We ran transition-state theory on RPBE//r²SCAN+rVV10 on the reaction GeCl3* → GeCl2* + Cl* (decomposition of an adsorbed fragment; the group's Cl moves to a surface Ge atom that is two bonds from its site, and its Ge atom bonds to a surface Ge atom that is two bonds from its site) at the two atoms of one dimer (Ge-GeCl3 and Ge-Cl) on otherwise clean Si(001)-(2×1) with all first-layer atoms being Ge (A = 2.36 nm² per surface cell) (remark: r2SCAN+rVV10 missed its lab check on barriers; a state with two lone dangling bonds may have a lower, spin-polarized form; may be too high, as neighbouring dimers tilt alike at a saddle) and found that its log10 of the rate constant of crossing the barrier in s⁻¹ (400 °C) is 8.3, its log10 of the rate constant of crossing the barrier in s⁻¹ (600 °C) is 9.4, its log10 of the rate constant of crossing the barrier in s⁻¹ (800 °C) is 10.1 and its log10 of the rate constant of crossing the barrier in s⁻¹ (1000 °C) is 10.5. We ran transition-state theory on r²SCAN+rVV10 on the etch step (*O)3Si(OH) + HF(g) + HF(g) → (*O)3SiF + HF(g) + H2O(g) (HF replacing OH, with a second HF as the proton's relay) on amorphous SiO2 with an OH coverage of 4.1 nm⁻² (Si site with initial Si–O bond lengths of 1.59, 1.61, 1.64 and 1.65 Å, cell area 1.45 nm²) (remark: this method missed its lab check on barriers; one patch of a glass that a learned potential made; one site of one small amorphous model; the products lie above the transition state; the surface is metastable, as it has a lower form) and found that its log10 of the rate constant of crossing the barrier in s⁻¹ (from the adsorbed state, 25 °C) is -7.5, its log10 of the rate constant of crossing the barrier in s⁻¹ (from the adsorbed state, 250 °C) is 0.9 and its log10 of the rate constant of crossing the barrier in s⁻¹ (from the adsorbed state, 600 °C) is 5.3.